Simulation summary

1. Co3PdB2 (space group Fmm2): DFT-r2SCAN (remark: doubtful: it includes the strain energy of another functional's geometry) formation enthalpy 0.0 eV per atom